ZnCoB (P4/nmm) / r2SCAN / formation energy from the elements: 0.0 eV per atom
Sr2Au3Sn (R-3m) / rev-vdW-DF2 / V/N: 24 A^3/atom
PtAu2Cu (Cmmm) / LDA / formation energy from the elements: 0.0 eV per atom
AgHg2InS4 (I-42m) / PBEsol / formation energy from the elements: -0.3 eV per atom
PtCo3Si4 (R3) / PBEsol / wavenumber of the lowest-lying optical phonon at the Brillouin zone centre (negative if imaginary): 120.8 cm-1
PdCu5 (P-62m) / PBEsol / V/N: 12 A^3/atom
Ta2Nb3Mn (R-3m) / SG4 / V/N: 17 A^3/atom
ZrFeRhGa (F-43m), under an applied pressure of 3 GPa / PET-OMAD-S (machine-learned potential) / V/N: 14 A^3/atom
B2CTe (I-42d) / PBEsol / formation energy from the elements: 0.4 eV per atom
FrK2TaO4 (I-42m) / MS1 / formation energy from the elements: -2.3 eV per atom
GaAlInBP4 (Pm) / DD-r2SCANH / calculated band gap E_g: 1.3 eV
NaLi2BiBr6 (R-3) / r2SCAN / ε(0): 11